| compound | case | functional | remark | core-level O 1s binding-energy shift (relative to the same atom without the defect) [eV] | initial-state part of the O 1s shift (relative to the same atom without the defect) [eV] | final-state (screening) part of the O 1s shift (relative to the same atom without the defect) [eV] |
|---|---|---|---|---|---|---|
| SiO2/Si(110) | O atom (bonded to 2 Si at 1.63 to 1.64 Å with an angle of 121°; 2.8 Å from the defect's centre; 2.1 Å into the amorphous SiO2 from the interface) at an O vacancy (charge 0; 2.5 Å into the amorphous SiO2 from the interface) in a stack | PBEsol ΔSCF on HSE06 geometries | atoms' shifts narrowly missed their lab check; one small model of the interface | -0.35 | -0.08 | -0.27 |